First-principles data

Calculations on a neutral vacant Pd site (site 3 of 5) in MgPd$_{14}$In in P4/mmm (32-atom cell, from the pure elements) with HSE06 (remark: doubtful: it includes the strain energy of another functional's geometry) yield an energy of formation of 1.45 eV. Calculations on a neutral vacant Al site (site 1 of 4) in Ga$_{4}$Al$_{4}$As$_{7}$Sb in Cm (32-atom cell, from the pure elements) with PBEsol (remark: doubtful) yield an energy of formation of 3.45 eV. With PBEsol, we obtain for a neutral Ge antisite on the Mo site (next to 2 Ti) in TiMo$_{5}$Ge$_{2}$ in P-4m2 (32-atom cell, from the pure elements) an energy of formation of 1.51 eV. Calculations on a neutral Na antisite on the S site in Na$_{2}$SO$_{3}$ (sodium sulfite) in P-3 (36-atom cell, from the pure elements) with LDA (remark: doubtful: it includes the strain energy of another functional's geometry) yield an energy of formation of 6.55 eV. With SOGGA, we obtain for a neutral Al-on-Mo antisite in Ti4MoAl3 in P4/mmm (32-atom cell, from the pure elements) (remark: doubtful: it includes the strain energy of another functional's geometry) an energy of formation of 0.20 eV. Calculations on a neutral vacant Fe site in YFe$_{4}$Ni$_{8}$ in C2/m (26-atom cell, from the pure elements) with HSE06 (remark: doubtful: it includes the strain energy of another functional's geometry) yield an energy of formation of 1.26 eV. Calculations on a neutral Pd antisite on the As site in Pd$_{2}$CuAs in Fm-3m (32-atom cell, from the pure elements) with MACE-MPA-0 (machine-learned potential) yield an energy of formation of -0.11 eV. With PET-MAD-S 1.6 (machine-learned potential), we obtain for a neutral Ge antisite on the Si site (site 2 of 4) in Ge$_{5}$Si$_{7}$ in P-4m2 (48-atom cell, Ge-rich) an energy of formation of -0.01 eV. Calculations on a neutral Pd antisite on the Te site (site 1 of 2) in SrPdTe in P-6m2 (36-atom cell, from the pure elements) with HSE06 (remark: doubtful: it includes the strain energy of another functional's geometry) yield an energy of formation of 2.77 eV. Calculations on a neutral Hg antisite on the Cd site (site 1 of 2) in Cd$_{3}$HgSe$_{4}$ in Pmc2$_{1}$ (32-atom cell, from the pure elements) with vdW-DF3-opt2 (remark: doubtful: it includes the strain energy of another functional's geometry) yield an energy of formation of 0.88 eV. With HSE06, we obtain for a neutral Ca antisite on the Pb site (site 2 of 2) in CaPb$_{4}$S$_{5}$ in Immm (30-atom cell, from the pure elements) (remark: doubtful: it includes the strain energy of another functional's geometry) an energy of formation of -3.39 eV. With optPBE-vdW, we obtain for a neutral vacant Cd site (next to 1 Se and 3 Te) in Cd$_{4}$Hg$_{2}$Se$_{3}$Te$_{3}$ in Pm (24-atom cell, from the pure elements) (remark: doubtful: it includes the strain energy of another functional's geometry) an energy of formation of 1.76 eV. With PBEsol, we obtain for a neutral vacant La site in LaNi$_{4}$Zn$_{2}$ in I4/mmm (28-atom cell, from the pure elements) an energy of formation of 3.90 eV. With r2SCAN, we obtain for a neutral Fe-on-Al antisite in Fe6Al2B in P-62m (27-atom cell, from the pure elements) an energy of formation of 1.09 eV. Calculations on a neutral vacant Si site in ZrCuSiP in P4/nmm (32-atom cell, from the pure elements) with r2SCAN yield an energy of formation of 1.95 eV. With PET-OMAD-S (machine-learned potential), we obtain for a neutral Zn antisite on the Te site in Zn$_{2}$SeTe in R3m (28-atom cell, from the pure elements) an energy of formation of 3.15 eV.